r²SCAN+rVV10 shifted to the HSE06 gap run on CuMg2InSe4 (Cm) finished: refractive index for 589 nm light polarised parallel to the b-axis = 2.40, refractive index n at 589 nm for polarisation normal to (100) = 2.45, refractive index along the c axis at 589 nm = 2.70
r²SCAN run on orthorhombic Hf4 In2 Zn1 (Cmmm) finished: mean atoms-in-molecules (AIM) basin volume for Hf = 19.5 Å3, mean atoms-in-molecules (AIM) basin volume for Zn = 19.9 Å3, mean atoms-in-molecules (AIM) basin volume for In = 26.2 Å3